{"formula": "HfAs2O7", "sg": "P21/c", "xc": "HSE", "computed smallest valence-to-conduction band separation at the same k-point [eV]": 6.25, "computed band gap including spin-orbit coupling [eV]": 6.25, "computed smallest same-k valence-to-conduction gap with SOC [eV]": 6.25}
{"formula": "K2EuMgSb2", "sg": "Pmc21", "xc": "HSE", "computed smallest valence-to-conduction band separation at the same k-point [eV]": 1.00}
{"formula": "SrCuPS4", "sg": "I-4", "xc": "HSE", "computed smallest valence-to-conduction band separation at the same k-point [eV]": 3.21, "computed band gap including spin-orbit coupling [eV]": 3.14}
{"formula": "EuGe2O5", "sg": "C2/c", "xc": "HSE", "computed smallest valence-to-conduction band separation at the same k-point [eV]": 0.35}